First-principles data

cubic Cl6 K2 Sn1 (space group Fm-3m, cubic), under uniaxial strain of -1.2% in the [110] direction by HSE06 => calculated bandgap 3.58 eV
triclinic As2 S3 (space group P-1, triclinic), under uniaxial strain of -0.75% in the [100] direction by PBE+D3(BJ) => maximum distance from S to its first-shell neighbors 2.304 angstrom, avg. transverse strain ε$_T$ 0.287 %